{"formula": "GeCSi₄", "sg": "P1̄, triclinic", "xc": "GFN1-xTB (tight binding)", "maximum zone-centre vibrational frequency of the computational cell [cm⁻¹]": 620.7}
{"formula": "ZnCdSnO4", "sg": "Pmc21", "xc": "r²SCAN", "maximum zone-centre vibrational frequency of the computational cell [cm⁻¹]": 653.1}
{"formula": "BaPbMoWO₈", "sg": "I4̄, tetragonal", "xc": "BLYP", "maximum zone-centre vibrational frequency of the computational cell [cm⁻¹]": 882.7, "energy relative to the composition-weighted average of Pb₂MoWO₈ and Ba₂MoWO₈ in their I4̄ forms [meV atom⁻¹]": 4.810}
{"formula": "ordered AlAs₀.₅P₀.₅", "sg": "P4̄m2, tetragonal", "xc": "GFN1-xTB (tight binding)", "maximum zone-centre vibrational frequency of the computational cell [cm⁻¹]": 389.3, "energy relative to the composition-weighted average of AlP and AlAs in their F4̄3m forms [meV atom⁻¹]": -28.21}
{"formula": "ordered Sc₀.₇₅Al₀.₂₅N", "sg": "Pm3̄m, cubic", "xc": "PBEsol", "maximum zone-centre vibrational frequency of the computational cell [cm⁻¹]": 560.9, "energy relative to the composition-weighted average of ScN and AlN in their Fm3̄m forms [meV atom⁻¹]": 121.9}
{"formula": "PbB₂C₂", "sg": "I4/mcm, tetragonal", "xc": "PBEsol", "maximum zone-centre vibrational frequency of the computational cell [cm⁻¹]": 1295}
{"formula": "ordered LiTa₀.₅Nb₀.₅O₃", "sg": "R3, rhombohedral", "xc": "PBE", "maximum zone-centre vibrational frequency of the computational cell [cm⁻¹]": 870.0, "energy relative to the composition-weighted average of LiNbO₃ and LiTaO₃ in their R3c forms [meV atom⁻¹]": 2.111}
{"formula": "ordered Sn₀.₇₅Si₀.₂₅", "sg": "P4̄m2, tetragonal", "xc": "PBE", "maximum zone-centre vibrational frequency of the computational cell [cm⁻¹]": 302.4, "enthalpy of mixing ΔH_mix with respect to pure Fd3̄m silicon and Fd3̄m tin [meV atom⁻¹]": 111.3}